DFT results

| compound | symmetry | system | functional | result |
|---|---|---|---|---|
| HfVPt2Se8 | P2/m | spins ferromagnetic | rVV10 | volume per atom 23.0 A^3/atom |
| MgSnS2 | Pmm2, No. 25 | - | MACE-MPA-0 (machine-learned potential) | volume per atom 21.7 A^3/atom |
| Sr4CrFeO6 | C2/m, No. 12 | -0.8% uniaxial strain along [001] | r2SCAN | maximum spin magnetic moment on a single atom 3.493 μ_B; strain energy 0.634 meV per atom; uniaxial stress σ (positive in tension) -1.339 GPa |
| Mg2TeCl2 | P-3m1, No. 164 | - | r2SCAN+D3(BJ) | directionally averaged hole effective mass (harmonic mean) 0.382 m_e; arithmetic mean of the Voigt and Reuss shear moduli 18.68 GPa; Hill-averaged Young's modulus 46.52 GPa; elastic stiffness coefficient c11 82.72 GPa; elastic stiffness coefficient c12 22.94 GPa |